At the r²SCAN+D3(BJ)-ATM level, the (001) surface of Cd2SiO4 [Fddd] (11.8 Å film) shows a conduction band minimum below the vacuum level of 5.10 eV. According to DFT-PBEsol, tetragonal Ba2MgS2I2(100) surface [I4/mmm] (film thickness 5.0 Å) has a conduction band minimum below the vacuum level of 2.48 eV. At the r²SCAN+rVV10 level, triclinic K2MnHgCl6(110) surface [P-1] (film thickness 10.8 Å) (remark: not the ground state) shows a conduction band minimum below the vacuum level of 4.11 eV. At the HSE06+D3 level, a sheet of Re2STe3 [P-1] (1 layer) shows a conduction band minimum below the vacuum level of 3.76 eV. According to hybrid DFT (HSE06), the (010) surface of KO3I [P21/m] (9.6 Å film) has a conduction band minimum below the vacuum level of 2.65 eV. At the HSE12s level, the (11-20) surface of CdS [R3m] (4.1 Å film) shows a conduction band minimum below the vacuum level of 3.46 eV. In the lab, CdS (P63mc) shows an electron affinity of 4.5 eV. According to DFT (r2SCAN), a (11-20)-oriented film of KRhF6 (about 8 Å thick, with chlorine in place of the outermost fluorine) has a conduction band minimum below the vacuum level of 6.82 eV. At the r²SCAN+rVV10 level, theta-aluminum oxide(100) surface (film thickness 22.9 Å) shows a conduction band minimum below the vacuum level of 1.93 eV. In the lab, Al2O3 (phase not stated) shows an electron affinity of 1 eV. At the LAK level, an atomically thin sheet of HRhS2 shows a conduction band minimum below the vacuum level of 4.74 eV. According to DFT-PBEsol, the (11-20) surface of RbLi2YCl6 [R-3] (9.7 Å film) has a conduction band minimum below the vacuum level of 2.69 eV. According to r²SCAN+D3(BJ), an atomically thin sheet of trigonal PbZnSeTe [P3m1] (layer count 2) (remark: doubtful) has a conduction band minimum below the vacuum level of 4.60 eV. At the DFT (r2SCAN) level, monoclinic Ba2GeNAs(010) surface [P2_1/m] (film thickness 4.2 Å) shows a conduction band minimum below the vacuum level of 2.29 eV. According to DFT (r2SCAN), orthorhombic MgHN(110) surface [Ama2] (film thickness 3.5 Å) has a conduction band minimum below the vacuum level of 2.26 eV. At the TM level, the (010) surface of GaTaO4 [Pna21] (9.3 Å film) shows a conduction band minimum below the vacuum level of 4.56 eV. According to HISS, the (010) surface of In2S3 [P21/m] (13.6 Å film) has a conduction band minimum below the vacuum level of 4.16 eV. According to hybrid DFT (HSE06), orthorhombic In4PAs3(100) surface [Pmn2_1] (film thickness 4.3 Å) has a conduction band minimum below the vacuum level of 3.32 eV. At the DFT-PBEsol level, tetragonal CsRbCaCl4(100) surface [I4mm] (film thickness 5.3 Å) shows a conduction band minimum below the vacuum level of 1.34 eV. According to rev-vdW-DF2, monoclinic SrCa5S6(010) surface [C2/m] (film thickness 6.0 Å) has a conduction band minimum below the vacuum level of 3.05 eV. At the GAM level, the (010) surface of scrutinyite (lead(IV) oxide) (film thickness 11.9 Å) shows a conduction band minimum below the vacuum level of 6.89 eV. According to hybrid DFT (HSE06), tetragonal Rb2CuAuCl2Br4(100) surface [I4/mmm] (film thickness 7.4 Å) has a conduction band minimum below the vacuum level of 5.08 eV. At the HISS level, the (001) surface of monoclinic calcium diselenite (CaSe2O5) [C2/c] (film thickness 5.4 Å) shows a conduction band minimum below the vacuum level of 1.88 eV. According to hybrid DFT (HSE06), a sheet of Ta3CSe3 has a conduction band minimum below the vacuum level of 4.76 eV. According to r²SCAN+D3(BJ), an atomically thin sheet of rhombohedral uranyl difluoride (UO2F2) [R-3m] (layer count 2) has a conduction band minimum below the vacuum level of 6.40 eV. According to DFT-PBEsol, tetragonal Sr4PbS5(110) surface [I4/m] (film thickness 13.3 Å) has a conduction band minimum below the vacuum level of 1.66 eV.